Simulation summary

With r²SCAN, we obtain for an extra Zn atom in amorphous silicon oxycarbide with 9% C and no H (charge +1, mean over cells' lowest sites) (remark: the glass is a bond-switching model) an atoms-in-molecules (AIM) charge on Zn of 0.90 e and a net spin moment of 1 μB.
Calculations on cubic Hg in Im-3m (cell and coordinates from the r²SCAN meta-GGA) with r2SCAN + Boltzmann transport with a constant mean free path (remark: this method missed its lab check; the lattice has imaginary phonons at 295 K in one or more functionals) yield an apparent Hall density at T = 295 K based on the magnitude of the average R$_{H}$ of 0.793 ×10²² cm⁻³ and a carrier Hall mobility normalised to a mean free path of 1 nm at 295 K of 3.33 cm²/(V s).
With transition-state theory on r2SCAN+rVV10, we obtain for the reaction Si-O + NH3 → Si-NH2 + H-O of one molecule with one Si-O bond in normal-density amorphous SiO$_{2}$ generated by bond switching (single typical site: bond length 1.61 Å, Si under attack with 4 O neighbors, departing O with 2 Si neighbors and a bond angle of 132°) (remark: not checked against measurements; the glass is a bond-switching model; may be several orders of magnitude too high; the attacked bond doesn't fully break; no tunnelling or back reaction) a base-10 logarithm of the unimolecular rate constant in s⁻¹ for reaction of the pre-reactive complex at 25 °C of -22.7 and a log10 of the reaction rate per bond in s⁻¹ at 25 °C, in equilibrium with the gas at 1 bar of -25.3.
With r2SCAN ΔSCF, we obtain for an O atom (of a hydroxyl; neighbours Ga at 1.87 Å (which has 4 O), In at 2.19 Å (6 O), In at 2.60 Å (5 O); H at 0.993 Å; 0.99 Å from the defect) at interstitial H (charge +1; as a hydroxyl; nearest metals Ga at 2.3 Å, Ga at 2.6 Å, In at 2.7 Å, Ga at 2.9 Å and Ga at 3.1 Å) in amorphous InGaZnO4 of low density (4.75 g/cm³) (remark: a learned potential made the glass; includes a lasting rearrangement of the glass; without the cell's charged background, about 0.2 eV higher per unit of positive charge) an oxygen 1s core-level binding energy minus its mean value in the film without defects of 1.76 eV.
With PBEsol (partly with r2SCAN force constants) + T-matrix and Boltzmann transport, we obtain for substitutional carbon in c-Si (charge state 0, 1×10²⁰ defects per cm³) (remark: the same calculation in r2SCAN missed its lab check) a mean defect-induced phonon scattering rate at 1 THz of 0.029 ns⁻¹, a mean defect-induced phonon scattering rate at 1.5 THz of 0.17 ns⁻¹, a mean defect-induced phonon scattering rate at 2 THz of 0.66 ns⁻¹, a mean defect-induced phonon scattering rate at 3 THz of 11 ns⁻¹, a mean defect-induced phonon scattering rate at 4 THz of 60 ns⁻¹ and a mean defect-induced phonon scattering rate at 6 THz of 130 ns⁻¹.
With ωB97M-V//ωB97X-D3(BJ), we obtain for gaseous Sn(nBu)Cl (name: butylchlorotin) (remark: not checked against measurements) an ionization energy (adiabatic) of 7.95 eV.
With rev-vdW-DF2 on r2SCAN+rVV10 geometries, we obtain for the reaction Si-C + HF → Si-F + H-C of one molecule with one Si-C bond in a-SiOCN (11 at.% H, Si$_{40}$O$_{40}$N$_{18}$C$_{10}$H$_{14}$ supercell) (one representative site, d(Si–C) = 1.84 Å, attacked Si bound to 1 O + 3 C, leaving C to 2 H + 2 Si, ∠Si–C–X = 105°, 109°, 114°) (remark: not checked against measurements; the glass is a bond-switching model) a reactant complex energy with respect to the isolated molecule and the empty glass of 0.62 eV.
Calculations on SiF$_{2}$I* decomposition to SiF$_{2}$* + I* on the Si termination of C49-TiSi$_{2}$(021) in the a < c < b cell setting with rev-vdW-DF2 (remark: not checked against measurements; a pose with a barely broken bond is lower) yield a reaction energy with each species adsorbed separately of -0.74 eV.
With r²SCAN, we obtain for an O vacancy holding one H in amorphous Ga-Zn oxide (Ga:Zn = 1:2) (charge -1, with H bonded to Zn at 1.60 Å, Zn at 1.76 Å, and 2.47 Å from the nearest O) (remark: a learned potential made the glass; this method's wavenumbers just missed their lab check) a highest harmonic wavenumber of H of 1690 cm^-1 and a net atomic charge of H from Bader analysis of -0.41 e.
Calculations on AlN in the wurtzite structure ((0001) film, biaxial in-plane strain of 0%) with PBEsol (remark: the same calculation in r2SCAN+rVV10 missed its lab check) yield an in-plane optical dielectric constant (perpendicular to c) of 4.54 and an out-of-plane optical dielectric constant (parallel to c) of 4.77.
Calculations on an adsorbed Si atom on Si-terminated PdSi(100) (MnP structure) (unreconstructed) with r²SCAN (remark: not checked against measurements; another, rearranged cut of this plane is lower; this ideal face wouldn't be stable in equilibrium) yield a 300 °C effective formation energy referred to the bulk crystal at stoichiometry of -0.88 eV.
With harmonic transition-state theory on RPBE//rev-vdW-DF2, we obtain for the reaction Co(iPr-amd)2* → Co(iPr-amd)* + iPr-amd* on Co(0001) (iPr-amd: N,N'-diisopropylacetamidinate) (remark: may be bound too weakly, as this method favours another spin; DFT didn't follow the whole path) a log10 k$_{b}$ (s⁻¹ per site, unit coverages) at 300 °C of -3.3 and a common logarithm of the reaction probability per molecule striking the surface from the gas at 300 °C of -29.1.
Calculations on an adlayer of acac on Rh(111) (1.01 nm² cell, acac: acetylacetonate) with rev-vdW-DF2 yield a Φ(θ = 1.0 nm⁻²) of 4.74 eV, a mean net charge per adsorbate from Bader analysis, coverage 1.0 per nm² of -0.73 e, a Φ(θ = 2.0 nm⁻²) of 4.39 eV, a mean net charge per adsorbate from Bader analysis, coverage 2.0 per nm² of -0.77 e, a Φ(θ = 3.0 nm⁻²) of 3.52 eV and a mean net charge per adsorbate from Bader analysis, coverage 3.0 per nm² of -0.65 e.
With r2SCAN+rVV10//rev-vdW-DF2, we obtain for the reaction 4/3 AlH3(N(CH3)3)(g) + 1/2 [RuCl4]2(g) → Ru(s) + 4/3 AlCl3(g) + 4/3 N(CH3)3(g) + 2 H2(g) (remark: this method missed its lab check, putting depositions too far uphill) a ΔE$_{rxn}$ (electronic) of -5.35 eV, a free energy of reaction, ΔG$_{r}$, at 200 °C and a partial pressure of 1 bar for each gas of -7.16 eV, a free energy of reaction, ΔG$_{r}$, at 300 °C and a partial pressure of 1 bar for each gas of -7.51 eV and a free energy of reaction, ΔG$_{r}$, at 400 °C and a partial pressure of 1 bar for each gas of -7.86 eV.
With HSE06 ΔSCF on r2SCAN+rVV10 geometries, we obtain for a Cl atom (bonded to Si of the surface) of reacted SiCl4 (split into Cl3Si (on N and Si) and Cl (on Si)) on clean β-Si$_{3}$N$_{4}$(0001) surface (at a coverage of 0.67/nm²) (remark: not checked against measurements; the surface is metastable, as it has a lower form; other products may be lower) a Cl 2p3/2 binding energy minus that of Cl bonded to Si in gaseous SiCl$_{4}$ of -1.78 eV.
With transition-state theory on HSE06-D3(BJ)//r2SCAN+rVV10, we obtain for the reaction O-[C3H9Si]* + Hf(NMe2)4 → O-Hf(NMe2)3* + [C3H9Si]NMe2 (Hf(NMe2)4 = tetrakis(dimethylamido)hafnium) at a full inhibitor layer of (dimethylamino)trimethylsilane (bound by SiMe3(NMe2) + H* → SiC3H9* + C2H7N; 2.5 per nm²) on non-crystalline HfO$_{2}$ with 6.7 surface OH groups per square nanometer (surface cell area 1.19 nm², p = 10 Pa) (remark: not checked against measurements; an unconfirmed saddle; one patch of a glass that a learned potential made; other bonds change too; with estimated vibrations) a log10 of the net rate per site in s⁻¹ at 150 °C, for this reaction in the absence of competing ones of -17.5, a log10 of the net rate per site in s⁻¹ at 250 °C, for this reaction in the absence of competing ones of -15.2 and a log10 of the net rate per site in s⁻¹ at 350 °C, for this reaction in the absence of competing ones of -13.6.
With HSE06, we obtain for polar orthorhombic (Pca21) Hf0.5Zr0.5O2 with Zn on 3.12% of the cation sites and compensating vacancies on 1.56% of the O sites (stress-free, one quasi-random Zr16Hf15ZnO63 cell, single domain, axis 1 the long one and 3 along the polarization as counted from fluorite) (remark: not checked against measurements) an elastic constant C$_{44}$ of 86 GPa, an elastic constant C$_{55}$ of 78 GPa and an elastic constant C$_{66}$ of 117 GPa.
Calculations on vacancy-mediated migration of titanium in tetragonal Mo$_{2}$N in I4$_{1}$/amd (substitutional on the Mo site, paired with V_Mo) with PBEsol on r2SCAN geometries (remark: not checked against measurements; the host's order may not be its lowest; the perfect host can distort, which makes this less sure; may not be converged with the cell's size) yield a solute–vacancy binding enthalpy at 0 K (positive when the pair is bound) of -0.22 eV.
With ωB97X-D3(BJ), we obtain for the gas-phase addition MoO2(acac)2 + SiH4 → MoH(O)(SiH3O)(acac)2 (acac: acetylacetonate) an entropy of reaction at 298 K and 1 bar of -150.6 J/(mol K) and a zero-point energy correction to the reaction enthalpy of 13.7 kJ mol⁻¹.
With LAK on r2SCAN geometries, we obtain for an In atom (bonded to 6 O; to 5 O without the defect; 2.89 Å from the defect) at interstitial H (charge -1; as H on metal; nearest metals In at 1.9 Å, In at 1.9 Å, In at 2.9 Å, Zn at 3.3 Å and Ga at 3.4 Å) in amorphous In-Ga-Zn oxide (In:Ga:Zn = 2:1:1) (remark: such values missed their lab check, which had only other elements; a learned potential made the glass; usually not the lowest form at this charge) a ¹¹⁵In C_Q of 265 MHz.
Calculations on a single layer of SnS-type GeSe (relaxed from an initially polar configuration at a biaxial strain of -2%) with r²SCAN (remark: not checked against measurements) yield an a$_{armchair}$ of 4.658 Å, a lattice period along the zigzag axis of 3.678 Å, a vertical centre-to-centre distance between the highest and lowest atoms of 2.61 Å, a polar cation displacement along the armchair direction of 0.588 Å, a σ_2D along the armchair direction (tensile > 0) of -0.78 N/m and a zigzag component of the 2D stress (tension taken as positive) of -1.45 N/m.
With ωB97M-V//ωB97X-D3(BJ), we obtain for the EI fragmentation Se(NCO)$_{2}$ + e⁻ → [NCO]⁺ + Se(NCO) + 2e⁻ (gas phase) (remark: not checked against measurements) a thermodynamic energy threshold E$_{thr}$ at 0 K of 14.11 eV.
Calculations on a pair of neutral Zr and Au atoms in vacuum (putative electronic ground state) with scalar-relativistic r2SCAN yield an E$_{HOMO}$ at R = 0.35 Å of -3.49 eV, an E$_{HOMO}$ at R = 0.4 Å of -1.91 eV, an E$_{HOMO}$ at R = 0.45 Å of -2.55 eV, an E$_{HOMO}$ at R = 0.5 Å of -3.54 eV, an E$_{HOMO}$ at R = 0.6 Å of -2.62 eV and an E$_{HOMO}$ at R = 0.7 Å of -3.33 eV.
Calculations on HF$_{2}$⁻-mediated Ge–O bond scission in the GeO$_{2}$ model cluster Ge(OH)$_{3}$-OGeH$_{3}$ in water (3 added explicit waters, c(etchant) = 1 mol/L, along the associative path) with ωB97M-V/SMD//B3LYP-D4 (remark: this method missed its lab check) yield a gas-phase electronic contribution to the activation free energy at 25 °C of -101.7 kJ mol⁻¹, a continuum solvation correction ΔΔG_solv to the free-energy barrier at 25 °C of 62.5 kJ mol⁻¹, a contribution of the zero-point energy change to the free energy of activation at 25 °C of 13.9 kJ mol⁻¹, a ΔH$_{therm}$ contribution to ΔG‡(25 °C) of -4.0 kJ mol⁻¹ and an activation entropy term −TΔS‡ at 25 °C of 65.8 kJ mol⁻¹.
Calculations on the gas-phase reaction SiH3(CH2Ph) → SiH3 + CH2Ph with PBE0-D3(BJ) yield a Si-C internuclear distance to the outgoing ligand in the undissociated reactant of 1.885 Å, a total Wiberg-Mayer bond order to the leaving ligand of 0.90, a relaxed bond force constant k$_{relaxed}$ for the bond that dissociates of 268 N/m, a QTAIM charge of the leaving ligand in the reactant of -0.68 e and an electronic bond dissociation energy without fragment relaxation of 369 kJ mol⁻¹.
Calculations on imidazole adsorbed on bare monoclinic WO3(001) (adsorbed as the whole molecule, 0.92 per square nanometre) with HSE06-D3//r2SCAN+rVV10 yield an adsorption energy E$_{ads}$ (negative = exothermic) of -1.54 eV.
With r2SCAN + dilute-defect thermodynamics, we obtain for a silicon vacancy in hexagonal Ti$_{5}$Si$_{3}$ in P6$_{3}$/mcm (remark: not checked against measurements; it's magnetic in only some functionals) an effective defect formation energy in the stoichiometric compound at low temperature of 2.15 eV.
With r2SCAN with HSE06 band edges, we obtain for boron-site magnesium in zinc-blende BAs (optimal growth conditions for doping, Mg at -1.51 eV and B at -0.24 eV on a chemical-potential scale where the pure elements are 0) (remark: not checked against measurements) a formation energy E$_{f}$ of the defect with charge -1 for a Fermi level at the top of the valence band of 4.65 eV and a formation energy with the Fermi level at midgap of 3.73 eV.
Calculations on the N PKA in Si$_{2}$N$_{2}$O (sinoite-type, a > b > c, coordinated by 3 Si, 200-atom cell, T = 0 K, initial velocity along [0.34 0.45 -1], 51° from a bond vector toward a neighbor, aimed to miss the Si atom 1.1 Å ahead by 1.3 Å, one run at a recoil energy of 17.2 eV) with r2SCAN molecular dynamics yield a PKA kinetic energy at t = 26.46 fs of 1.53 eV, a PKA kinetic energy at t = 40.92 fs of 0.48 eV, a PKA kinetic energy at t = 58.09 fs of 0.38 eV, a PKA kinetic energy at t = 89.67 fs of 0.51 eV, a PKA kinetic energy at t = 130.79 fs of 0.35 eV and a PKA kinetic energy at t = 196.26 fs of 0.09 eV.
With r2SCAN+rVV10, we obtain for O2 adsorbed on bare InP(110) (coverage 0.68 per nm², intact) (remark: a bond of the surface opens) a Q$_{Bader}$(adsorbate), net of -1.58 e, an adsorbate-induced shift of the vacuum level of 0.08 eV and an adsorbate magnetic moment, Hirshfeld spin analysis, magnitude of 0.00 μB.
With HSE06+rVV10 on r2SCAN+rVV10 geometries, we obtain for one Pt atom on a free-standing trigonal-prismatic (1H) WSe$_{2}$ monolayer lacking one Se atom in the upper face and the Se atom directly beneath it (remark: the same calculation in r2SCAN+rVV10 missed its lab check; the saddle is unconfirmed) an E$_{TS}$ − E$_{free}$ atom for penetration through the sheet of -3.31 eV and a ΔE$_{TS}$ for passing through the sheet (ref. adatom on pristine sheet) of -0.73 eV.
With B2GP-PLYP-D3(BJ)//ωB97X-D3(BJ), we obtain for dissociative ionization of gaseous ZrF(OH) to ZrF⁺ + OH + 2e⁻ by electron impact (remark: not checked against measurements; a ground state's spin is unsure) a thermodynamic energy threshold E$_{thr}$ at 0 K of 12.24 eV.